Crystal & Space group & Functional & Calculated band gap [eV] \\
\hline
K₃NpO₄(O₂)₂ & P2₁/c, no. 14 & HSE06 hybrid DFT & 2.53 \\
CsPdH₃ & P6₃/mmc, no. 194 & HSE06 hybrid DFT & 0.00 \\